At the DFT (r2SCAN) level, an O atom (bonded to 2 In, 1 Ga and 1 Zn; 2.62 Å from the defect) at interstitial H (charge -1; as a hydroxyl; nearest metals Zn at 2.4 Å, Ga at 2.4 Å, Zn at 2.5 Å, In at 2.7 Å and In at 2.8 Å) in InGaZnO4 (amorphous) (remark: not checked against measurements; a learned potential made the glass; metals trap two of the electrons, and in HSE06 such forms are almost never as stable as charge +1; without the cell's charged background, about 0.2 eV higher per unit of positive charge; with the core hole its sign may differ) shows an initial-state chemical shift of the O 1s binding energy from its mean in the defect-free film of 0.23 eV and an initial-state O 1s core-level binding energy shift relative to the same atom in the defect-free structure of 0.03 eV.